Calculated properties

When Ta on Hf's site next to interstitial O in HfZrO4 [Pc] (an ordered alloy, in its lowest form at each charge) is calculated with r2SCAN (remark: not checked against measurements), the lowest principal value of the elastic dipole (positive if it expands the crystal) (charge +1, Fermi level at the valence band top) is -5.5 eV, the middle principal value of the elastic dipole (positive if it expands the crystal) (charge +1, Fermi level at the valence band top) is 5.6 eV and the highest principal value of the elastic dipole (positive if it expands the crystal) (charge +1, Fermi level at the valence band top) is 10.7 eV.
We ran ωB97M-V//r2SCAN+rVV10 on the reaction O-VO(OiPr)2* + O → O-VO(OiPr)(OCMe2)* + OH (hydrogen abstraction by a radical; following O-H* + VO(OiPr)3 → O-VO(OiPr)2* + iPrOH; the grafted V is bonded to one O of the surface) on hydroxylated α-cristobalite SiO₂(101) with 4.9 single silanols per nm² (1.63 nm² cell) (remark: not checked against measurements) and found that its reaction energy (from the separated reactants to the separated products) is -1.98 eV.
When a neutral B atom on Ga's site in adsorbate-free GaAs(111)A in its (2×2) phase (1.66 nm² cell) is calculated with r2SCAN+rVV10, the mean length of the B atom's bonds to the host (in the top atomic layer) is 2.07 Å, the mean length of the B atom's bonds to the host (in the third atomic layer) is 2.15 Å and the mean length of the B atom's bonds to the host (in the fifth atomic layer) is 2.16 Å.
When a C substitutional on O complexed with a C substitutional on O in alpha-Al₂O₃ [No. 167] (charge -1, spin 1/2, about C1 symmetry, nucleus: C with 1 C at 1.59 Å and 4 Al at 1.92 to 2.13 Å, part of the defect, 1.59 Å from the atom with the most spin) is calculated with r2SCAN on HSE06 geometries, the net spin on the atom (in its Voronoi cell) is 0.171 electrons.
We ran r2SCAN on an added iridium atom in amorphous SiO₂ of low density (charge +1, mean over cells' lowest sites) (remark: the glass is a bond-switching model) and found that its Bader charge of Ir is 0.45 e and its net spin moment is 1 μB.
We ran LAK on r2SCAN geometries on an In atom (bonded to 4 O; to 5 O without the defect; 3.27 Å from the defect) at an O vacancy holding two H (charge +2; as one H on metal and a hydroxyl; the missing O was bonded to 2 In and 1 Ga; nearest metals In at 2.0 Å, In at 2.1 Å, Ga at 2.8 Å, Ga at 3.0 Å and Ga at 3.4 Å) in amorphous In-Ga-Zn oxide (In:Ga:Zn = 3:2:1) (remark: such values missed their lab check, which had only other elements; a learned potential made the glass) and found that its quadrupole coupling C_Q of ¹¹⁵In is -293 MHz.
When an O atom (bonded to 3 In; 2.86 Å from the defect) at an O vacancy holding one H (charge -1; as H on metal; the missing O was bonded to 3 In; nearest metals In at 1.7 Å, In at 1.9 Å, In at 2.2 Å, In at 3.3 Å and In at 3.7 Å) in amorphous form of In₂O₃ is calculated with HSE06 on r2SCAN geometries (remark: such values missed their lab check; a learned potential made the glass; the structure isn't a minimum in HSE06; it may ionize in a larger cell; metals trap two of the electrons, and in HSE06 such forms are almost never as stable as charge +1), the quadrupole coupling C_Q of ¹⁷O is 5.95 MHz.
We ran r2SCAN+rVV10//rev-vdW-DF2 on dissociation of adsorbed Al(C₂H₅)₃Cl into adsorbed Al(C₂H₅)₂Cl and C₂H₅ on the Al-terminated (110) surface of D0₂₃ ZrAl₃ (remark: this method puts whole depositions too far uphill) and found that its reaction energy (each species adsorbed separately) is -0.67 eV.
We ran PBEsol on r2SCAN geometries on interstitial Ta in organosilicate glass (SiCOH) with a CH3/Si ratio of 2/3 (charge 0, mean over cells' lowest sites) (remark: not checked against measurements; the glass is a bond-switching model) and found that its solution energy (against bulk Ta) is 4.36 eV and its solution energy (against a free Ta atom) is -4.57 eV.
We ran r2SCAN ΔSCF on HSE06 geometries on an O atom (bonded to 2 Si at 1.64 Å with an angle of 154°; 3.8 Å from the defect's centre; 0.3 Å into the Si from the interface) at a Si dangling bond (backed by three Si, a model of the Pb1 centre) with added S (charge -1; at the interface) in a stack of Si(001) with an overlayer of SiO₂ (remark: atoms' shifts narrowly missed their lab check; one small model of the interface; includes this model's interface dipole) and found that its core-level O 1s binding-energy shift (relative to the mean line inside the amorphous SiO2 without the defect) is -1.81 eV.
We ran LAK on r2SCAN geometries on an O atom (bonded to 1 Ga and 3 Zn; 3.13 Å from the defect) at an O vacancy holding two H (charge +2; as one H on metal and a hydroxyl; the missing O was bonded to 1 Ga and 3 Zn; nearest metals Ga at 1.7 Å, Zn at 2.1 Å, Zn at 2.3 Å, Zn at 2.9 Å and Ga at 3.4 Å) in amorphous GaZnO_x (Ga/Zn = 1/2) (remark: such values missed their lab check; a learned potential made the glass) and found that its quadrupole coupling C_Q of ¹⁷O is -1.85 MHz.
We ran transition-state theory with Eckart tunneling on r2SCAN-D4//ωB97X-D3(BJ) on the gas-phase protolysis Pt(CH3O)(CH3)2Cp + CH3OH → Pt(CH3O)2(CH3)Cp + CH4 (remark: the same calculation in ωB97M-V missed its lab check on rates; part of the path wasn't followed, so the barrier may be higher) and found that its log10 of the rate constant in cm³ molecule⁻¹ s⁻¹ (100 °C, high-pressure limit) is -32.5, its log10 of the rate constant in cm³ molecule⁻¹ s⁻¹ (200 °C, high-pressure limit) is -28.8, its log10 of the rate constant in cm³ molecule⁻¹ s⁻¹ (300 °C, high-pressure limit) is -26.3 and its log10 of the rate constant in cm³ molecule⁻¹ s⁻¹ (400 °C, high-pressure limit) is -24.5.
We ran LAK on r2SCAN geometries on C2/m β-Ga₂O₃ with 4.17% Re-for-Ga substitution (1.6×10²¹ dopants per cm³) (periodic array of neutral dopants, site beside 6 O, at the undoped r2SCAN lattice, site symmetry m, no spin-orbit coupling) (remark: not checked against measurements; dopant states pin the Fermi level, so the carrier count is an estimate) and found that its band velocity relative to the undoped band's (corrected for the array's band folding, conduction band, at the level that 0.5 electrons per dopant would reach) is 0.96, its spectral weight kept by the unfolded band (conduction band, at the level that 0.5 electrons per dopant would reach) is 95 %, its share of the band on Re (conduction band, at the level that 0.5 electrons per dopant would reach) is 3.0 % and its share of the band on the replaced atom before doping (conduction band, at the level that 0.5 electrons per dopant would reach) is 2.2 %.
When an O atom (neighbours Zn at 1.91 Å (which has 4 O), Zn at 1.93 Å (4 O), In at 2.12 Å (4 O); 2.85 Å from the defect) at an O vacancy holding two H (charge 0; as two H on metals; the missing O was bonded to 2 In, 1 Ga and 1 Zn; nearest metals Zn at 2.1 Å, Ga at 2.1 Å, In at 2.2 Å, In at 2.3 Å and In at 3.4 Å) in amorphous 5:1:3 indium-gallium-zinc oxide is calculated with HSE06 ΔSCF on r2SCAN geometries (remark: not checked against measurements; a learned potential made the glass), the core-level O 1s binding-energy shift (relative to its element's mean in the defect-free film) is -0.82 eV.
We ran HSE06 on interstitially incorporated C close to where the SiO₂ film meets the 4H-SiC(112̄0) substrate (1.3 Å into the amorphous SiO2 from interface 2, bonded to 1 C + 1 H + 1 O + 1 Si at charge +2, bonded to 1 O + 2 Si at charge -2) (remark: one site in one model; this method missed its lab check) and found that its isotropic C-13 hyperfine coupling of the atom with the most spin (charge state -1) is 63.4 MHz.
When attack by H₂F₃⁻(aq) on the SiON model cluster Si(OSiH₃)(NH₂)₂-NHSiH₃ with rupture of the Si–N bond (3 further explicit waters, etchant at 1 mol/L, associative path) is calculated with B3LYP-D4/C-PCM (remark: this method missed its lab check; probably overstates the barrier, as another protonated group would leave first; ωB97M-V's Si-N barriers are far below those from measured etch rates), the Gibbs energy rise at 25 °C (between the two points that set ωB97M-V's barrier) is 52.1 kJ/mol.
When an Al substitutional on Si complexed with a H interstitial in β-Si₃N₄ (net spin 1 μB at charge -1 and 0 μB at charge -2) is calculated with HSE06 (remark: one charge is never the lowest (negative U); it has rearranged away from the named sites; the pair isn't bound at some charges), the transition level above valence band (-1/-2) is 3.16 eV and the transition level below conduction band (-1/-2) is 2.60 eV.
We ran r2SCAN+rVV10 on the band of the scissor of CH2 bonded to C and Zn (one mode per cell) at the reacting site after the step ZnEt2 → ZnEt* + Et* on clean Ru(0001) (1.0 nm² cell) (remark: not checked against measurements; the product may have lower forms) and found that its infrared intensity (per cell, field normal to the surface) is 0.3 km/mol.
We ran DD-PBE0 on HSE06 geometries on a Ga substitutional on Zr complexed with a Ta substitutional on Zr in baddeleyite (ZrO₂) (charge -1, spin 1/2, about C1 symmetry, nucleus: Ta with 7 O at 2.02 to 2.22 Å, part of the defect and with the most spin) (remark: transition-metal guests' couplings missed their lab check; the orbital term is left out, and may be large; the isotropic part lacks core polarization) and found that its axial ¹⁸¹Ta hyperfine coupling b (A∥ = a + 2b) is 71.4 MHz.
We ran harmonic transition-state theory on r2SCAN+rVV10//rev-vdW-DF2 on the reaction CH3CH2OH* → CH3CHOH* + H* on Mo(110) precovered with 2.3 (Cp) per nm² (1.75 nm² cell) (remark: the same calculation in rev-vdW-DF2 missed its lab check on clean surfaces' barriers; any barrier to entering the layer is left out) and found that its log10 of the reaction probability per collision from the gas (300 °C, if the layer doesn't block it) is -3.2.
When the Re + Ir system (two neutral atoms in free space) (lowest electronic state found, classical scattering by the repulsive part of the potential, Ir striking Re at rest, by laboratory energy) is calculated with scalar-relativistic r2SCAN (remark: not checked against measurements), the nuclear stopping cross section (at 203 eV) is 524 eV Å², the nuclear stopping cross section (at 610 eV) is 1090 eV Å², the nuclear stopping cross section (at 2032 eV) is 2220 eV Å² and the nuclear stopping cross section (at 6097 eV) is 3950 eV Å².
We ran rev-vdW-DF2 on r2SCAN+rVV10 geometries on single Y atom on free-standing graphene with a six-atom vacancy (one ring removed) whose 6 edge atoms are each terminated by one F (remark: not checked against measurements; a trap on the path costs more to leave; leaving the opening costs more) and found that its barrier to pass through the sheet from where it lands is 0.25 eV.
When substitutional magnesium (Mg_Hf) near the interface in an amorphous HfO₂-on-SiO₂ stack, both layers amorphous (0.2 Å into the amorphous SiO2 from interface 2, at a site bonded to 7 O) is calculated with HSE06 (remark: one site in one model; includes a wider rearrangement of the stack; involves a charge at which the stack's own anions bond to each other; not converged with the cell's size; this method missed its lab check), the effective correlation energy U (charge -1) is -1.21 eV.
When C₂H₅ adsorbed on Al/Cu-terminated η2-CuAl (001) (b < c < a axis convention) is calculated with r2SCAN+rVV10//rev-vdW-DF2 (remark: the same calculation in rev-vdW-DF2 missed its lab check), the formation energy (against CH4(g) and H2(g)) is 0.77 eV.